DFT results

## OH-covered a-SiO₂ with 4.1 OH nm⁻², reaction O-H* + O-ZnCl* → (O)2Zn* + HCl (later ligand exchange; following O-H* + ZnCl2 → O-ZnCl* + HCl; the grafted Zn is bonded to one O and one OH of the surface), 1.45 nm² cell
transition-state theory on rev-vdW-DF2//r²SCAN+rVV10 results
remark: r2SCAN+rVV10 missed its lab check on barriers; a lower path may exist; may be largely strain; one patch of a glass that a learned potential made; the products lie above the transition state; the saddle may be that of another motion
log10[k(100 °C)/s⁻¹]: -6.5
log10[k(200 °C)/s⁻¹]: -2.3
log10[k(300 °C)/s⁻¹]: 0.5
log10[k(400 °C)/s⁻¹]: 2.4